Calculated properties

According to HSE06, Cd4S3O in P-43m has a calculated band gap of 1.43 eV.